{"compound": "BaScP2", "space_group": "Cmme", "method": "DFT-r2SCAN", "volume [Å3/atom]": 27.5}
{"compound": "triclinic BeO5Si2", "space_group": "P-1, No. 2", "method": "r2SCAN+rVV10", "B0 [GPa]": 93}
{"compound": "orthorhombic BeLaRuZn", "space_group": "Pmma, No. 51", "method": "r2SCAN+rVV10", "volume [Å3/atom]": 18.1}
{"compound": "orthorhombic AgGaO5Si", "space_group": "Pmma, No. 51", "method": "DFT-r2SCAN", "formation energy [eV atom⁻¹]": -1.72}
{"compound": "rhombohedral Ca2CuLiS2Se", "space_group": "R-3m, No. 166", "method": "DFT-r2SCAN", "magnetization M [Bohr magnetons per atom]": 0.00}
{"compound": "monoclinic AsCo2Ga", "space_group": "P21, No. 4", "system": "double counting: fixed, bands: r2scan, kelvin: 600", "method": "r2SCAN+DMFT at 600 K with a fixed double counting, paramagnetic", "energy gap from paramagnetic DMFT [eV]": 0.0, "mass enhancement m*/m from DFT+DMFT": 1.40, "Sommerfeld constant per formula unit calculated within DMFT [mJ/(mol K²)]": 2.2, "maximum single-axis long-lived local moment of the paramagnetic phase from DMFT [Bohr magnetons]": 0.13, "largest instantaneous local magnetic moment along one axis from DMFT [Bohr magnetons]": 1.40}
{"compound": "In2S", "space_group": "P63/mmc", "method": "r2SCAN+rVV10", "formation energy [eV atom⁻¹]": -0.34}
{"compound": "perovskite DyO3V", "method": "r2SCAN+U", "max. AM spin splitting [eV]": 0.13, "average altermagnetic spin splitting [eV]": 0.012}
{"compound": "monoclinic CuF6ScSr", "space_group": "C2/m, No. 12", "method": "DFT-r2SCAN", "formation energy [eV atom⁻¹]": -3.48}
{"compound": "FeScW2O6F6", "space_group": "R3", "method": "r2SCAN+U+rVV10", "B0 [GPa]": 31}
{"compound": "cubic B6Ba", "space_group": "Pm-3m, No. 221", "method": "DFT-r2SCAN", "shear elastic modulus [GPa]": 139, "Young modulus [GPa]": 319, "lab value": "Young's modulus 385.4 GPa (293 K)"}
{"compound": "hexagonal ordered NiSe0.25S0.75(0001) slab", "space_group": "P-6m2, No. 187", "method": "DFT-r2SCAN", "work function [eV]": 5.52}
{"compound": "tetragonal GeIr5Mo4", "space_group": "P4/mmm, No. 123", "method": "DFT-r2SCAN", "magnetization M [Bohr magnetons per atom]": 0.00}
{"compound": "triclinic C6Ca3FeMg2O18", "space_group": "P-1, No. 2", "method": "r2SCAN+U", "magnetization M [Bohr magnetons per atom]": 0.00}
{"compound": "tetragonal ordered W4.75Mo0.25Si", "space_group": "P4mm, No. 99", "method": "DFT-r2SCAN", "magnetization M [Bohr magnetons per atom]": 0.00}
{"compound": "Ti2Ta2N3", "space_group": "R-3m", "method": "DFT-r2SCAN", "shear elastic modulus [GPa]": 149.5, "Young modulus [GPa]": 383}